{"compound": "gaseous Cu(OH)(iPr-amd)", "system": "name: (N,N'-diisopropylacetamidinato)(hydroxo)copper", "method": "B2GP-PLYP-D3(BJ)//ωB97X-D3(BJ)", "remark": "not checked against measurements", "ionization energy without geometry relaxation [eV]": 7.64, "adiabatic ionization energy [eV]": 7.39, "vertical detachment energy of the rearranged anion [eV]": 3.15}
{"compound": "gaseous MoCpH(CO)", "system": "name: carbonyl(cyclopentadienyl)hydridomolybdenum", "method": "CCSD(T)//ωB97X-D3(BJ)", "remark": "not checked against measurements", "ionization energy without geometry relaxation [eV]": 6.97, "adiabatic ionization energy [eV]": 6.77, "E(neutral) − E(anion) with both at the neutral equilibrium geometry [eV]": 1.01}
{"compound": "gaseous V(tBu)Cl3", "system": "name: (tert-butyl)trichlorovanadium", "method": "B2GP-PLYP-D3(BJ)//ωB97X-D3(BJ)", "remark": "not checked against measurements; spin-contaminated; this method's vertical and adiabatic electronic energies are in an impossible order, so at least one is poor", "ionization energy without geometry relaxation [eV]": 7.67, "adiabatic ionization energy (rearranged cation) [eV]": 7.90}
{"compound": "gaseous Sc(OAc)3", "system": "name: tris(acetato)scandium", "method": "ωB97M-V//ωB97X-D3(BJ)", "remark": "not checked against measurements", "ionization energy without geometry relaxation [eV]": 10.84, "adiabatic ionization energy (rearranged cation) [eV]": 9.67}
{"compound": "gaseous B(NH2)(NHtBu)2", "system": "name: aminobis(tert-butylamino)borane", "method": "r²SCAN-D4//ωB97X-D3(BJ)", "remark": "this method's mean absolute error is over its lab check's limit", "ionization energy without geometry relaxation [eV]": 7.44}
{"compound": "gaseous InBr3(SMe2)", "system": "name: tribromo(dimethyl sulfide)indium", "method": "CCSD(T)//ωB97X-D3(BJ)", "remark": "not checked against measurements", "ionization energy without geometry relaxation [eV]": 10.12, "E(neutral) − E(anion) with both at the neutral equilibrium geometry [eV]": 0.38, "adiabatic electron affinity [eV]": 1.61, "E(neutral) − E(anion) at the anion's equilibrium geometry [eV]": 2.65}
{"compound": "gaseous Cr(CO)5(PF3)", "system": "name: pentacarbonyl(trifluorophosphine)chromium", "method": "ωB97M-V//ωB97X-D3(BJ)", "remark": "not checked against measurements; the double hybrid and the other functionals disagree", "ionization energy without geometry relaxation [eV]": 8.43}
{"compound": "gaseous Se(NH2)(NHtBu)", "system": "name: amido(tert-butylamido)selenium", "method": "B2GP-PLYP-D3(BJ)//ωB97X-D3(BJ)", "remark": "not checked against measurements", "ionization energy without geometry relaxation [eV]": 8.42}
{"compound": "gaseous AlMe2(OtBu)", "system": "name: (tert-butoxo)dimethylaluminium", "method": "CCSD(T)//ωB97X-D3(BJ)", "remark": "not checked against measurements", "ionization energy without geometry relaxation [eV]": 9.64, "adiabatic ionization energy [eV]": 8.96}
{"compound": "gaseous Co(MeCp)(C4H6)", "system": "name: (butadiene)(methylcyclopentadienyl)cobalt", "method": "r²SCAN-D4//ωB97X-D3(BJ)", "remark": "not checked against measurements; the double hybrid and the other functionals disagree", "ionization energy without geometry relaxation [eV]": 6.68, "adiabatic ionization energy [eV]": 6.34}
{"compound": "gaseous Hf(SiH3)(NMe2)3", "system": "name: tris(dimethylamido)(silyl)hafnium", "method": "PBE0-D3(BJ)//ωB97X-D3(BJ)", "remark": "not checked against measurements", "ionization energy without geometry relaxation [eV]": 7.68, "adiabatic ionization energy [eV]": 7.33}